Computed values

AgPuO(PO$_{4}$) [C2/c] by DFT (r2SCAN) => local magnetic moment on Pu 3.51 μB
CsAg$_{2}$HfF$_{8}$ (cesium silver hafnium fluoride) [C2/m] by DFT (r2SCAN) => local magnetic moment on Ag 0.30 μB
VCrZn4 [F-43m] by DFT (r2SCAN) => local magnetic moment on V -2.49 μB, local magnetic moment on Cr 3.50 μB
Li$_{2}$PaNpO$_{6}$ (lithium protactinium neptunium oxide) [R$\bar{3}$] by DFT (r2SCAN) => local magnetic moment on Np 1.83 μB, local magnetic moment on O -0.03 μB
FeNi$_{3}$ intermetallic [Pmmn] by DFT (r2SCAN) => local magnetic moment on Fe 3.11 μB [observed: FeNi3 (phase not stated): ordered moment 2.91 μB (for Fe)]
MoCo$_{10}$B$_{3}$ (molybdenum cobalt boride) [Fm$\bar{3}$m] by DFT (r2SCAN) => local magnetic moment on Mo -0.12 μB, local magnetic moment on B -0.08 μB
Fe6Ni2Pt [C2/m] by DFT (r2SCAN) => local magnetic moment on Ni 0.82 μB, local magnetic moment on Pt 0.35 μB
Na3Np2PuSe6 [C2/m] by r²SCAN+rVV10 => local magnetic moment on Np 3.70 μB, local magnetic moment on Pu 4.89 μB
Na$_{4}$Np$_{3}$TiS$_{8}$ (sodium neptunium titanium sulfide) [R$\bar{3}$m] by DFT (r2SCAN) => local magnetic moment on Np 3.59 μB, local magnetic moment on Ti 1.00 μB
La3Pt6Ga2 [Im-3m] by DFT (r2SCAN) => local magnetic moment on La 0.06 μB, local magnetic moment on Ga 0.04 μB
Ag$_{5}$CuF$_{8}$ (silver copper fluoride) [I$\bar{4}$] by DFT (r2SCAN) => local magnetic moment on Cu 0.74 μB
K$_{4}$Y$_{3}$MnTe$_{8}$ (potassium yttrium manganese telluride) [R$\bar{3}$m] by r²SCAN+rVV10 => local magnetic moment on Mn 4.30 μB
TlPuO$_{3}$(SeO$_{3}$) [P1] by DFT (r2SCAN) => local magnetic moment on Pu 0.98 μB
CuInCr$_{4}$Te$_{8}$ (copper indium chromium telluride) [F$\bar{4}$3m] by r²SCAN+rVV10 => local magnetic moment on Cu -0.10 μB, local magnetic moment on Cr 3.14 μB
Ti4V(PO4)6 [R-3] by r²SCAN+U => local magnetic moment on V 2.30 μB
MgPt$_{2}$O$_{6}$ (magnesium platinum oxide) [P$\bar{3}$1m] by DFT (r2SCAN) => local magnetic moment on Pt 0.25 μB, local magnetic moment on O 0.22 μB
orthorhombic gadolinium trifluoride by DFT (r2SCAN) => local magnetic moment on Gd 6.89 μB
Na$_{2}$CaPuCl$_{8}$ (sodium calcium plutonium chloride) [P2/m] by r²SCAN+U => local magnetic moment on Pu 3.86 μB
Y$_{2}$BiOsO$_{8}$ (yttrium bismuth osmium oxide) [Cmmm] by DFT (r2SCAN) => local magnetic moment on Os 0.40 μB
Co$_{3}$Ta$_{2}$Se$_{8}$ (cobalt tantalum selenide) [Pbam] by DFT (r2SCAN) => local magnetic moment on Ta -0.12 μB
CsNa$_{2}$TiBr$_{6}$ (cesium sodium titanium bromide) [P1] by r²SCAN+U+rVV10 => local magnetic moment on Ti 0.90 μB
K$_{4}$Np$_{3}$PuS$_{8}$ (potassium neptunium plutonium sulfide) [R$\bar{3}$m] by r²SCAN+rVV10 => local magnetic moment on Np 3.65 μB, local magnetic moment on Pu 4.80 μB
Li4CuMn3(PO4)4 [Pm] by r²SCAN+U => local magnetic moment on Cu -0.70 μB
NbVSn4 [I4/mcm] by DFT (r2SCAN) => local magnetic moment on Nb 1.11 μB, local magnetic moment on V -1.56 μB
YbTc2O8 [P-3m1] by r²SCAN+rVV10 => local magnetic moment on Yb 0.40 μB, local magnetic moment on Tc -0.08 μB
Sc$_{5}$Bi$_{2}$As$_{2}$ (scandium bismuth arsenide) [Cmce] by DFT (r2SCAN) => local magnetic moment on Bi -0.04 μB, local magnetic moment on As -0.04 μB
UCo2 [Fd-3m] by DFT (r2SCAN) => local magnetic moment on U 1.37 μB, local magnetic moment on Co -0.44 μB
SrNiZn$_{2}$Ga intermetallic [P4/mmm] by DFT (r2SCAN) => local magnetic moment on Ni 0.07 μB
MgTaNi$_{14}$ intermetallic [P4/mmm] by DFT (r2SCAN) => local magnetic moment on Ta -0.11 μB
CeEu$_{2}$TaO$_{6}$ (cerium europium tantalum oxide) [P2$_{1}$/c] by r²SCAN+U => local magnetic moment on Ce 0.97 μB, local magnetic moment on Eu 6.66 μB, local magnetic moment on Ta 0.04 μB
CoPdPt$_{2}$ intermetallic [P4/mmm] by DFT (r2SCAN) => local magnetic moment on Co 2.27 μB, local magnetic moment on Pd 0.23 μB, local magnetic moment on Pt 0.37 μB
Ti$_{3}$VSb$_{2}$(PO$_{4}$)$_{6}$ [R3] by r²SCAN+U => local magnetic moment on V 2.24 μB